DFT results

We ran GGA-PBE on beta-disodium disulfide (under biaxial strain of +1% in the (0001) plane) and found that its strain energy is 0.971 meV atom⁻¹ and its avg. in-plane stress (+ = tension) is 0.669 GPa.
When lead ferrotantalate (Pb2FeTaO6) (Pmm2) (under biaxial strain of -2% in the (010) plane) is calculated with PET-OMat-S (machine-learned potential) (remark: not the ground state), the strain energy is 8.513 meV atom⁻¹ and the avg. in-plane stress (+ = tension) is -5.479 GPa.
We ran GGA-PBE on a 2D sheet of Sb3InSe2Te4 (-0.75% in-plane uniaxial strain perpendicular to the shortest lattice vector) and found that its strain energy is 0.268 meV atom⁻¹ and its uniaxial stress (tension positive) is -0.360 N/m.
When B2 NiAl (Pm-3m) (-2.4% uniaxial strain along [001]) is calculated with GGA-PBEsol (remark: doubtful), the strain energy is 2.047 meV atom⁻¹.